Computed values

crystal & system & theory & remark & result \\
\hline
individual W ad-atom on W(110) whose topmost layer has one in four atoms replaced by Cu & - & transition-state theory on PBEsol with r2SCAN+rVV10's prefactor & not checked against measurements; the added element's arrangement is assumed; the prefactor is assumed, and may be tenfold off & per-path rate constant for adatom exchange with a surface atom at 25 °C 5.9e-06 s⁻¹; per-path rate constant for adatom exchange with a surface atom at 100 °C 0.021 s⁻¹; per-path rate constant for adatom exchange with a surface atom at 250 °C 230 s⁻¹; per-path rate constant for adatom exchange with a surface atom at 400 °C 40000 s⁻¹ \\
amorphous SiO2 with 4.1 OH per nm² & tricarbonyl(trimethylenemethane)ruthenium adsorbed on a full inhibitor layer of benzotriazole (bound by benzotriazole + OH* → C6H4N3* + H2O; 2.1 per nm²), less one molecule per cell,, 1.45 nm² cell & HSE06-D3(BJ)//r2SCAN+rVV10 & not checked against measurements; one patch of a glass that a learned potential made; the reference layer relaxed to a lower form; the slab has a lower form & molecular ΔE$_{ads}$ (negative for binding) -0.78 eV \\